Simulation summary

Q: What does DFT (PBEsol) give for Os2TiSi (Fm-3m, No. 225)?
A: The average volume per atom is 13.4 Å^3/atom.